## NbCo₂Al₃ (space group P4/mmm), neutral antisite niobium on the aluminum sublattice (NbAl) (8-fold site), 24 atoms per supercell
r²SCAN results
mean radial displacement of the defect's first coordination shell (positive outward): 0.027 angstrom
maximum host-atom displacement Δr_max: 0.043 angstrom

## IrInO₄ (space group P2/c), neutral indium monovacancy (VIn), 24 atoms per supercell
r²SCAN results
mean radial displacement of the defect's first coordination shell (positive outward): 0.068 angstrom
maximum host-atom displacement Δr_max: 0.186 angstrom

## SnGe3S2Se2 (space group R3m), neutral Sn-on-Ge antisite (site 3 of 3), 32-atom cell
GGA-PBEsol results
mean radial displacement of the defect's first coordination shell (positive outward): 0.087 angstrom
maximum host-atom displacement Δr_max: 0.114 angstrom

## ordered GeS₀.₃₇₅Se₀.₅Te₀.₁₂₅ (space group Pm), neutral sulfur monovacancy (VS) (site 2 of 3), 32 atoms per supercell
r²SCAN+rVV10 results
mean radial displacement of the defect's first coordination shell (positive outward): -0.106 angstrom
maximum host-atom displacement Δr_max: 0.922 angstrom

## ZrTi₅C₆ (space group P3̄m1), neutral carbon monovacancy (VC) (site 2 of 3), 48 atoms per supercell
r²SCAN results
mean radial displacement of the defect's first coordination shell (positive outward): 0.090 angstrom
maximum host-atom displacement Δr_max: 0.094 angstrom

## TiSn₃S₆Se₂ (space group P3m1), neutral sulfur monovacancy (VS) (site 4 of 6), 36 atoms per supercell
r²SCAN+D3(BJ) results
mean radial displacement of the defect's first coordination shell (positive outward): 0.400 angstrom
maximum host-atom displacement Δr_max: 0.415 angstrom

## Mg3YCu8 (space group Cm), neutral Mg-on-Cu antisite (site 4 of 4), 36-atom cell
r²SCAN results
mean radial displacement of the defect's first coordination shell (positive outward): 0.067 angstrom
maximum host-atom displacement Δr_max: 0.086 angstrom

## NbVGe₂Sb₂ (space group P4mm), neutral niobium monovacancy (v_{Nb}), 24 atoms per supercell
r²SCAN results
mean radial displacement of the defect's first coordination shell (positive outward): -0.032 angstrom
maximum host-atom displacement Δr_max: 0.077 angstrom

## LaAuGa2 (space group R-3m), neutral Ga-on-Au antisite, 32-atom cell
r²SCAN results
mean radial displacement of the defect's first coordination shell (positive outward): 0.029 angstrom
maximum host-atom displacement Δr_max: 0.034 angstrom

## KP₂BiSe₆ (space group P2₁), neutral selenium monovacancy (VSe) (site 2 of 6), 40 atoms per supercell
HSE results
mean radial displacement of the defect's first coordination shell (positive outward): -0.389 angstrom
maximum host-atom displacement Δr_max: 0.398 angstrom

## Nb₇Pt (space group R3̄m), neutral niobium monovacancy (VNb) (site 2 of 3), 32 atoms per supercell
r²SCAN results
mean radial displacement of the defect's first coordination shell (positive outward): -0.070 angstrom
maximum host-atom displacement Δr_max: 0.136 angstrom

## TaNb7P8 (space group Amm2), neutral Nb vacancy (site 3 of 5), 32-atom cell
r²SCAN results
mean radial displacement of the defect's first coordination shell (positive outward): -0.013 angstrom
maximum host-atom displacement Δr_max: 0.065 angstrom

## VHf₄TaC₆ (space group P1), neutral hafnium monovacancy (v_{Hf}) (site 2 of 4), 36 atoms per supercell
r²SCAN results
mean radial displacement of the defect's first coordination shell (positive outward): 0.069 angstrom
maximum host-atom displacement Δr_max: 0.147 angstrom

## MgScZr2 (space group Pmm2), neutral Mg-on-Zr antisite (next to 4 Mg, 2 Sc and 6 Zr), 32-atom cell
r²SCAN results
mean radial displacement of the defect's first coordination shell (positive outward): 0.019 angstrom
maximum host-atom displacement Δr_max: 0.088 angstrom

## MgPb₃Se₂Te₂ (space group R3m), neutral lead monovacancy (VPb) (site 2 of 3), 32 atoms per supercell
r²SCAN results
mean radial displacement of the defect's first coordination shell (positive outward): 0.036 angstrom
maximum host-atom displacement Δr_max: 0.193 angstrom

## Ta₂CrRu (space group Fm3̄m), neutral antisite ruthenium on the tantalum sublattice (RuTa), 32 atoms per supercell
r²SCAN results
mean radial displacement of the defect's first coordination shell (positive outward): 0.011 angstrom
maximum host-atom displacement Δr_max: 0.057 angstrom

## Eu3B2O6 (space group R-3c), neutral Eu vacancy, 44-atom cell
GGA-PBEsol results
mean radial displacement of the defect's first coordination shell (positive outward): 0.177 angstrom
maximum host-atom displacement Δr_max: 0.396 angstrom

## TiTa₅Al₂C₄ (space group P3̄m1), neutral aluminum monovacancy (VAl), 48 atoms per supercell
r²SCAN results
remark: doubtful: the cell, or its vacuum, may be too small for this result
mean radial displacement of the defect's first coordination shell (positive outward): -0.012 angstrom

## Cd₃SnS₄ (space group P4/mmm), neutral sulfur monovacancy (VS) (next to 5 Cd and 1 Sn), 32 atoms per supercell
r²SCAN results
mean radial displacement of the defect's first coordination shell (positive outward): -0.074 angstrom
maximum host-atom displacement Δr_max: 0.663 angstrom

## Na3MgHP2O8 (space group P-1), neutral Na vacancy (3-fold site), 45-atom cell
r²SCAN results
mean radial displacement of the defect's first coordination shell (positive outward): 0.033 angstrom
maximum host-atom displacement Δr_max: 0.354 angstrom

## YbCuSb (space group P6₃/mmc), neutral copper monovacancy (VCu), 24 atoms per supercell
r²SCAN results
mean radial displacement of the defect's first coordination shell (positive outward): -0.078 angstrom
maximum host-atom displacement Δr_max: 0.079 angstrom

## ordered Cd₀.₂₅Hg₀.₇₅Te (space group P4̄m2), neutral tellurium monovacancy (VTe) (next to 4 Hg), 32 atoms per supercell
r²SCAN results
mean radial displacement of the defect's first coordination shell (positive outward): -0.132 angstrom
maximum host-atom displacement Δr_max: 0.951 angstrom

## TiMoS₂Se₂ (space group Pm), neutral sulfur monovacancy (VS) (site 2 of 4), 24 atoms per supercell
r²SCAN+rVV10 results
mean radial displacement of the defect's first coordination shell (positive outward): 0.000 angstrom
maximum host-atom displacement Δr_max: 0.085 angstrom

## ordered Mg₀.₂₅Cd₀.₇₅Se₀.₂₅Te₀.₇₅ (space group R3m), neutral selenium monovacancy (VSe), 32 atoms per supercell
r²SCAN results
mean radial displacement of the defect's first coordination shell (positive outward): -0.130 angstrom
maximum host-atom displacement Δr_max: 1.074 angstrom

## WSeTe (space group Pmmn), neutral Se-on-Te antisite, 24-atom cell
r²SCAN+rVV10 results
mean radial displacement of the defect's first coordination shell (positive outward): -0.048 angstrom
maximum host-atom displacement Δr_max: 0.057 angstrom

## ordered Mg₀.₅Cd₀.₂₅Zn₀.₂₅O (space group Pm), neutral oxygen monovacancy (VO) (site 1 of 8), 64 atoms per supercell
HSE results
mean radial displacement of the defect's first coordination shell (positive outward): -0.143 angstrom
maximum host-atom displacement Δr_max: 0.368 angstrom

## Cs₂Al₂P₂S (space group C2/m), neutral antisite phosphorus on the sulfur sublattice (PS), 35 atoms per supercell
HSE results
mean radial displacement of the defect's first coordination shell (positive outward): 0.045 angstrom
maximum host-atom displacement Δr_max: 0.154 angstrom

## PtPd12In3 (space group P4/mmm), neutral Pd vacancy (site 5 of 5), 32-atom cell
r²SCAN results
mean radial displacement of the defect's first coordination shell (positive outward): -0.033 angstrom
maximum host-atom displacement Δr_max: 0.058 angstrom

## ordered Zr₀.₂₅Ti₁.₇₅C (space group Pm), neutral titanium monovacancy (VTi) (site 5 of 5), 36 atoms per supercell
r²SCAN results
mean radial displacement of the defect's first coordination shell (positive outward): 0.101 angstrom
maximum host-atom displacement Δr_max: 0.110 angstrom

## PtZn₃ (space group Pm3̄m), neutral platinum monovacancy (VPt), 32 atoms per supercell
r²SCAN results
mean radial displacement of the defect's first coordination shell (positive outward): -0.018 angstrom
maximum host-atom displacement Δr_max: 0.018 angstrom

## NdAl3B4O12 (space group R32), neutral B vacancy (site 1 of 2), 40-atom cell
GGA-PBEsol results
mean radial displacement of the defect's first coordination shell (positive outward): 0.080 angstrom
maximum host-atom displacement Δr_max: 0.080 angstrom

## Hf3ZrNb2N6 (space group P-6m2), neutral Hf-on-Zr antisite, 48-atom cell
r²SCAN results
mean radial displacement of the defect's first coordination shell (positive outward): -0.022 angstrom
maximum host-atom displacement Δr_max: 0.022 angstrom